Simulation summary

Formula  Symmetry  Case  Theory  Remark  Result
Ag2HgSnSe2Te2  Fmm2, orthorhombic  -  r²SCAN+SOC  -  density of states within about 0.4 eV of the Fermi energy 0.105 states/eV per atom
In4AlN2As3  Cm, monoclinic  Cd_In defect (next to 4 As), 1 in 12  PBEsol  -  density of states within about 0.4 eV of the Fermi energy 0.150 states/eV per atom
Hf3TiSe4Te4  P3m1, trigonal  P_Se defect (site 3 of 4), 1 in 12  r²SCAN+D3(BJ)  -  density of states within about 0.4 eV of the Fermi energy 0.260 states/eV per atom
ScHfRhCo  F-43m  Au substituting for Rh, 1 in 8  HSE06  -  density of states within about 0.4 eV of the Fermi energy 0.310 states/eV per atom; DOS spin polarization near EF 55.75 %; total magnetic moment per cell 10.31 Bohr magnetons; maximum local spin moment 1.792 Bohr magnetons
Ag2AuIn  Imm2  -  PBEsol  doubtful  density of states within about 0.4 eV of the Fermi energy 0.294 states/eV per atom
Mg2Au9Ag  P4/mmm, tetragonal  Ag_i (q = 0) defect, 48-atom cell  r²SCAN+SOC  -  density of states within about 0.4 eV of the Fermi energy 0.289 states/eV per atom
Ga2Al4N5As  Cm, monoclinic  O_N defect (site 2 of 5), 1 in 10  r²SCAN+D3(BJ)  -  density of states within about 0.4 eV of the Fermi energy 0.094 states/eV per atom
ZrSn3S7Te  P3m1, trigonal  Te_Sn (q = 0) defect (site 3 of 3), 36-atom cell  rVV10  -  density of states within about 0.4 eV of the Fermi energy 0.247 states/eV per atom
tetragonal Pt3Al  P4/mbm, tetragonal  Ga_Al defect, 1 in 8  HSE06  -  density of states within about 0.4 eV of the Fermi energy 0.421 states/eV per atom
Ba2Au3Sn4Ge  P-4m2, tetragonal  Ge_Sn (q = 0) defect (site 1 of 3), 30-atom cell  HSE06  -  density of states within about 0.4 eV of the Fermi energy 0.328 states/eV per atom
NpOs2Si2  I4/mmm, tetragonal  -  r2SCAN  -  density of states within about 0.4 eV of the Fermi energy 0.601 states/eV per atom; DOS spin polarization near EF 22.29 %; maximum local spin moment 3.570 Bohr magnetons
La2Ir4Sn3Ge  P-4m2, tetragonal  Ir_i (q = 0) defect, 30-atom cell  HLE17  -  density of states within about 0.4 eV of the Fermi energy 0.799 states/eV per atom
MgPd2Ga  Fm-3m, cubic  -  LAK  -  density of states within about 0.4 eV of the Fermi energy 0.375 states/eV per atom
Y5Ir2  P-1  Cu substituting for Ir, 1 in 8  HSE06  -  density of states within about 0.4 eV of the Fermi energy 0.824 states/eV per atom
α-MoB2  -  Pd_Mo defect, 4.17% Pd  r2SCAN  -  density of states within about 0.4 eV of the Fermi energy 0.407 states/eV per atom
Ca2Pd4Ge3Si  C222, orthorhombic  Zr_Ca defect, 1 in 6  HISS  -  density of states within about 0.4 eV of the Fermi energy 0.338 states/eV per atom